When the aqueous cleavage of the Si-H bond of SiH(SiH3)2-H (a cluster model of silicon) by two HF (explicit solvation by 3 extra waters, 1 molar etchant in preassociated form, associative channel) is calculated with ωB97M-V/C-PCM//B3LYP-D4 (remark: this method missed its lab check), the free energy of the pre-reaction complex with respect to the isolated reactants at 25 °C is 39.0 kJ mol⁻¹, the relative Gibbs free energy of TS1 (Si-F bond forming and 4 H transfers, 25 °C, separated reactants set to zero) is 106.7 kJ mol⁻¹, the Gibbs free energy change for forming the intermediate adduct from the separated reactants at 25 °C is 105.9 kJ mol⁻¹ and the G(product complex) − G(separated reactants) at 25 °C is -27.5 kJ mol⁻¹. When the hydrolytic cleavage of the Si-C bond in aqueous SiF3-CH3 (a cluster representing a low-k OSG dielectric) (associative route in pure H₂O, 2 explicit waters in addition to the reactants) is calculated with LC-ωPBE-D3(BJ)/SMD//B3LYP-D4 (remark: this method missed its lab check), the free energy of the pre-reaction complex with respect to the isolated reactants at 25 °C is 28.0 kJ mol⁻¹, the activation free energy from the separated reactants to the first transition state (Si–O bond formation) at 25 °C is 35.6 kJ mol⁻¹, the relative Gibbs energy of intermediate 1 (adduct, 25 °C, separated reactants = 0) is 26.1 kJ mol⁻¹, the TS2 free energy referenced to the free reactants (H-transfer step, T = 25 °C) is 49.4 kJ mol⁻¹, the ΔG of the second intermediate vs. separated reactants (adduct, 25 °C) is 45.0 kJ mol⁻¹ and the Gibbs energy of the third transition state relative to the separated reactants (Si-C breaks and 2 H transfers, 25 °C) is 155.0 kJ/mol. We ran LC-ωPBE-D3(BJ)/SMD//B3LYP-D4 on the aqueous-phase H2O2 oxidation of the Si(SiH3)(OH)2-SiH3 cluster model of Si at its Si-Si bond (with 3 extra water molecules treated explicitly, 1 mol L⁻¹ etchant, oxidation via a multistep mechanism) (remark: this method missed its lab check) and found that its free energy of the pre-reaction complex with respect to the isolated reactants at 25 °C is 22.8 kJ mol⁻¹, its relative Gibbs energy of intermediate 1 (adduct, 25 °C, separated reactants = 0) is 76.6 kJ mol⁻¹, its TS2 free energy referenced to the free reactants (H-transfer step, T = 25 °C) is 85.3 kJ mol⁻¹, its ΔG of the second intermediate vs. separated reactants (adduct, 25 °C) is 51.3 kJ mol⁻¹, its Gibbs energy of the third transition state relative to the separated reactants (Si-O forms, Si-Si breaks, O-O breaks and 3 H transfers, 25 °C) is 106.0 kJ/mol and its G(product complex) − G(separated reactants) at 25 °C is -522.7 kJ mol⁻¹. When aqueous Ti-O scission with H3PO4 as the etching species (Ti(OH)3-OTi(OH)3 cluster for TiO2) (3 added explicit waters, c(etchant) = 1 mol/L, via initial addition of the new group to the metal) is calculated with ωB97M-V/SMD//B3LYP-D4 (remark: this method missed its lab check; includes the metal's uptake of water; the metal may hold too few waters; forms with a further bridge, which can be much lower, were left out), the free energy of the pre-reaction complex with respect to the isolated reactants at 25 °C is 2.0 kJ mol⁻¹, the activation free energy from the separated reactants to the first transition state (Ti–O bond formation) at 25 °C is 11.1 kJ mol⁻¹, the Gibbs free energy at 25 °C of intermediate Int1 (after the metal binds a new ligand other than water, before bond cleavage) referenced to the infinitely separated reactants is -25.6 kJ mol⁻¹, the ΔG_TS2 relative to the free reactants (Ti-O bond forming, T = 25 °C) is -10.2 kJ mol⁻¹, the relative free energy of the bond-intact second intermediate bearing a new non-aqua ligand on the metal (25 °C, sum of isolated reactants set to zero) is -35.9 kJ mol⁻¹ and the Gibbs free energy of TS3 (H transfer) relative to the separated reactants at 25 °C is 4.7 kJ mol⁻¹. We ran r2SCAN-D4/SMD//B3LYP-D4 on Si–O bond scission by the HF2⁻ ion in water for the SiH2(OSiH3)–OSiH3 cluster model of hydrogen silsesquioxane (HSQ) (3 additional explicit water molecules, 1 M etchant, associative mechanism) (remark: this method missed its lab check) and found that its free energy of the pre-reaction complex with respect to the isolated reactants at 25 °C is 32.8 kJ mol⁻¹, its activation free energy from the separated reactants to the first transition state (Si–F bond formation) at 25 °C is 45.7 kJ mol⁻¹, its Gibbs free energy change for forming the intermediate adduct from the separated reactants at 25 °C is 28.7 kJ mol⁻¹, its G(TS2) − G(separated reactants) for Si–O bond breaking with H transfer at 25 °C is 32.6 kJ mol⁻¹ and its G(product complex) − G(separated reactants) at 25 °C is 6.1 kJ mol⁻¹. We ran ωB97M-V/SMD//B3LYP-D4 on the aqueous cleavage of the Si-Si bond of Si(SiH3)F2-SiH3 (a cluster model of silicon) by H3PO4 (3 further explicit waters, etchant at 1 mol/L, associative path) (remark: this method missed its lab check) and found that its free energy of the pre-reaction complex with respect to the isolated reactants at 25 °C is 18.4 kJ mol⁻¹, its Gibbs free energy change for forming the intermediate adduct from the separated reactants at 25 °C is 30.8 kJ mol⁻¹, its Gibbs free energy change from the separate reactants to transition state 2 (Si–Si bond rupture with 2 H transfers) at 25 °C is 96.8 kJ mol⁻¹ and its G(product complex) − G(separated reactants) at 25 °C is -91.9 kJ mol⁻¹. When the aqueous oxidation of the Si-C bond of Si(OH)3-CH2SiH3 (a cluster model of SiC or SiCO) by peracetic acid (with 3 extra water molecules treated explicitly, 1 mol L⁻¹ etchant, oxidation via a multistep mechanism) is calculated with r2SCAN-D4/SMD//B3LYP-D4 (remark: this method missed its lab check), the free energy of the pre-reaction complex with respect to the isolated reactants at 25 °C is 9.8 kJ mol⁻¹, the activation free energy ΔG‡ from the isolated reactants to TS1 at 25 °C (H transfer with formation of the Si-O bond) is 88.1 kJ mol⁻¹, the Gibbs free energy change for forming the intermediate adduct from the separated reactants at 25 °C is 49.9 kJ mol⁻¹, the Gibbs energy of the second transition state relative to the separated reactants (C-O forms, Si-C breaks, O-O breaks and 3 H transfers, 25 °C) is 89.6 kJ/mol and the G(product complex) − G(separated reactants) at 25 °C is -298.3 kJ mol⁻¹. We ran ωB97M-V/SMD//B3LYP-D4 on the aqueous cleavage of the Zn-O bond of Zn(OH)(H2O)2-OGa(OH)2(H2O) (a cluster model of an oxide of In, Ga, Zn or Sn, such as IGZO or ITO) by oxalic acid (3 further explicit waters, etchant at 1 mol/L, a path on which the metal first binds the new group) (remark: this method missed its lab check; includes the metal's uptake of water; the metal may hold too few waters; forms with a further bridge, which can be much lower, were left out) and found that its free energy of the pre-reaction complex with respect to the isolated reactants at 25 °C is -44.5 kJ mol⁻¹, its activation free energy from the separated reactants to the first transition state (Zn–O bond formation) at 25 °C is -36.2 kJ mol⁻¹, its Gibbs free energy at 25 °C of intermediate Int1 (after the metal binds a new ligand other than water, before bond cleavage) referenced to the infinitely separated reactants is -64.3 kJ mol⁻¹, its ΔG_TS2 relative to the free reactants (Zn-O bond forming, T = 25 °C) is -45.9 kJ mol⁻¹, its relative free energy of the bond-intact second intermediate bearing a new non-aqua ligand on the metal (25 °C, sum of isolated reactants set to zero) is -64.2 kJ mol⁻¹ and its G_rel of intermediate 3 (bond intact, new non-H2O ligand on metal, zero at separated reactants, 25 °C) is -75.1 kJ mol⁻¹. When the aqueous cleavage of the Si-C bond of Si(OH)3-CH2SiH3 (a cluster model of SiC or SiCO) by F⁻ (3 further explicit waters, etchant at 1 mol/L, associative path) is calculated with PBE0-D3(BJ)/SMD//B3LYP-D4 (remark: this method missed its lab check), the free energy of the pre-reaction complex with respect to the isolated reactants at 25 °C is 8.3 kJ mol⁻¹, the Gibbs free energy change for forming the intermediate adduct from the separated reactants at 25 °C is 47.3 kJ mol⁻¹, the relative free energy of TS2 at 25 °C (Si-C cleavage and H transfer, separated reactants taken as zero) is 135.0 kJ mol⁻¹ and the G(product complex) − G(separated reactants) at 25 °C is -49.4 kJ mol⁻¹. When the aqueous cleavage of the Si-O bond of Si(CH2NH2)(OH)2-OSiH3 (a cluster model of a low-k film or a silane's monolayer) by acid hydrolysis with H3O⁺ (3 additional explicit water molecules, 1 M etchant, associative mechanism) is calculated with ωB97M-V/C-PCM//B3LYP-D4 (remark: this method missed its lab check), the free energy of the pre-reaction complex with respect to the isolated reactants at 25 °C is -91.0 kJ mol⁻¹, the Gibbs free energy change for forming the intermediate adduct from the separated reactants at 25 °C is -13.3 kJ mol⁻¹ and the G(product complex) − G(separated reactants) at 25 °C is -73.6 kJ mol⁻¹. We ran ωB97M-V/SMD//B3LYP-D4 on the aqueous cleavage of the Si-Si bond of SiF-Si across the dimer of a nine-atom cage cut from Si(100) and capped with H (a cluster model of silicon) by HF (3 additional explicit water molecules, 1 M etchant, associative mechanism) (remark: this method missed its lab check) and found that its free energy of the pre-reaction complex with respect to the isolated reactants at 25 °C is 30.2 kJ mol⁻¹, its activation free energy ΔG‡ from the isolated reactants to TS1 at 25 °C (H transfer with formation of the Si-F bond) is 51.4 kJ mol⁻¹, its relative Gibbs energy of intermediate 1 (adduct, 25 °C, separated reactants = 0) is 45.5 kJ mol⁻¹, its Gibbs free energy of TS2 (Si–Si bond cleavage) relative to the separated reactants at 25 °C is 66.5 kJ mol⁻¹, its ΔG of the second intermediate vs. separated reactants (bond broken, new group bound to the center, 25 °C) is 59.8 kJ mol⁻¹ and its G(product complex) − G(separated reactants) at 25 °C is -81.0 kJ mol⁻¹. When the Si-N bond-breaking step in wet etching of SiCN (modeled by the Si(OH)3-NHCH3 cluster) by liquid water (associative route in pure H₂O, 3 explicit waters in addition to the reactants) is calculated with LC-ωPBE-D3(BJ)/SMD//B3LYP-D4 (remark: this method missed its lab check), the free energy of the pre-reaction complex with respect to the isolated reactants at 25 °C is 8.6 kJ mol⁻¹, the relative Gibbs energy of intermediate 1 (adduct, 25 °C, separated reactants = 0) is 49.1 kJ mol⁻¹, the ΔG of the second intermediate vs. separated reactants (adduct, 25 °C) is -11.6 kJ mol⁻¹, the G(TS3, Si-N breaking) − ΣG(isolated reactants) at 25 °C is 3.7 kJ mol⁻¹ and the G(product complex) − G(separated reactants) at 25 °C is -34.9 kJ mol⁻¹.